Q: What does r2SCAN+D4 give for Hf2PtSe4S2 (space group P-3m1)?
A: The smallest principal value of the lattice thermal conductivity tensor at 300 K from the Boltzmann transport equation with r²SCAN is 0.69 W/mK, the relative coherence contribution to the lattice thermal conductivity at 300 K (BTE, r2SCAN) is 0.0 %, the mean relative phonon linewidth at 300 K (dispersion-corrected r2SCAN) is 2.2 %, the r2SCAN+rVV10 anisotropy ratio (max/min) of the lattice thermal conductivity at 300 K is 35.1, the Λ50 at 300 K (phonon BTE, r2SCAN) is 88.4 nm and the mean κ_lat at 300 K with no phonon–isotope scattering (r2SCAN phonon BTE) is 16.92 W/mK.

Task: estimate the r2SCAN meta-GGA result for Nb6K7SbO21 (space group R-3m) (non-spin-polarized).
Answer: E_form -2.63 eV/atom